## amorphous Ga-Zn oxide (Ga:Zn = 1:5), Zn atom (bonded to 3 O and 1 H; to 4 O without the defect; 1.85 Å from the defect) at an O vacancy holding one H (charge +1; as H on metal; the missing O was bonded to 4 Zn; nearest metals Zn at 1.6 Å, Zn at 2.0 Å, Zn at 2.1 Å, Zn at 2.9 Å and Zn at 3.5 Å)
HSE06 on r2SCAN geometries results
remark: such values missed their lab check; a learned potential made the glass
C_Q(⁶⁷Zn): 17.9 MHz

## amorphous In-Ga-Zn oxide (In:Ga:Zn = 2:1:3), Zn atom (bonded to 4 O; 3.14 Å from the defect) at an O vacancy holding one H (charge -1; as H on metal; the missing O was bonded to 2 In and 1 Ga; nearest metals Ga at 2.0 Å, In at 2.4 Å, In at 2.4 Å, Zn at 3.1 Å and Ga at 3.1 Å)
LAK on r2SCAN geometries results
remark: such values missed their lab check; a learned potential made the glass; it may ionize in a larger cell; metals trap two of the electrons, and in HSE06 such forms are almost never as stable as charge +1; includes a lasting rearrangement of the glass
C_Q(⁶⁷Zn): 19.5 MHz

## amorphous gallium-zinc oxide (1:1 Ga:Zn), Zn atom (bonded to 5 O; 3.94 Å from the defect) at an O vacancy (charge 0; the missing O was bonded to 2 Ga and 1 Zn; nearest metals Ga at 1.5 Å, Ga at 1.6 Å, Zn at 2.3 Å, Zn at 3.3 Å and Ga at 3.6 Å)
HSE06 on r2SCAN geometries results
remark: such values missed their lab check; a learned potential made the glass
C_Q(⁶⁷Zn): -10.0 MHz

## amorphous indium-zinc oxide (1:5 In:Zn), Zn atom (bonded to 4 O; 2.40 Å from the defect) at interstitial H (charge +1; as a hydroxyl; nearest metals Zn at 2.3 Å, Zn at 2.4 Å, Zn at 2.6 Å, Zn at 2.7 Å and Zn at 2.8 Å)
r²SCAN results
remark: such values missed their lab check; a learned potential made the glass; includes a lasting rearrangement of the glass
C_Q(⁶⁷Zn): -19.7 MHz
electric field gradient asymmetry parameter: 0.81

## amorphous indium-zinc oxide (1:3 In:Zn), Zn atom (bonded to 4 O; 2.66 Å from the defect) at interstitial H (charge +1; as a hydroxyl; nearest metals Zn at 2.2 Å, Zn at 2.3 Å, Zn at 2.5 Å, Zn at 2.7 Å and Zn at 2.7 Å)
HSE06 on r2SCAN geometries results
remark: such values missed their lab check; a learned potential made the glass
C_Q(⁶⁷Zn): 21.7 MHz

## amorphous In-Ga-Zn oxide (In:Ga:Zn = 2:3:1), Zn atom (bonded to 5 O; 3.78 Å from the defect) at an O vacancy (charge 0; the missing O was bonded to 1 In and 2 Ga; nearest metals Ga at 1.6 Å, In at 1.7 Å, Ga at 2.2 Å, Zn at 2.9 Å and In at 3.1 Å)
LAK on r2SCAN geometries results
remark: such values missed their lab check; a learned potential made the glass
C_Q(⁶⁷Zn): 32.8 MHz

## amorphous 1:3:6 indium-gallium-zinc oxide, Zn atom (bonded to 4 O; 3.96 Å from the defect) at an O vacancy holding two H (charge 0; as two H on metals; the missing O was bonded to 2 Ga and 1 Zn; nearest metals Ga at 1.8 Å, Ga at 1.9 Å, Zn at 2.5 Å, Ga at 2.6 Å and Zn at 3.2 Å)
HSE06 on r2SCAN geometries results
remark: such values missed their lab check; a learned potential made the glass
C_Q(⁶⁷Zn): -36.8 MHz

## amorphous In-Zn oxide (In:Zn = 1:2), Zn atom (bonded to 3 O; 3.99 Å from the defect) at an O vacancy with one H 2.6 Å away (charge -1; as H on metal; the missing O was bonded to 2 In and 1 Zn; the metals nearest to the vacant site are Zn at 1.7 Å, In at 1.7 Å, In at 1.9 Å, In at 3.2 Å and Zn at 3.7 Å)
r²SCAN results
remark: such values missed their lab check; a learned potential made the glass; metals trap two of the electrons, and in HSE06 such forms are almost never as stable as charge +1
C_Q(⁶⁷Zn): 48.7 MHz
electric field gradient asymmetry parameter: 0.05